Calculated properties

When an amorphous Al2O3/bixbyite In2O3(001) heterostructure containing a near-interface N_O center with extra H (2.5 Å into the bixbyite In2O3 from interface 1) is calculated with HSE06 hybrid DFT (remark: one site in one model; shallow levels aren't counted; the passivant doesn't stay bonded at the defect; its depth differs with its charge), the thermodynamically stable charge state q at EF = Ev of bixbyite In2O3 is 4 e and the most stable charge state for EF at the bixbyite In2O3 CBM is 0.00 e.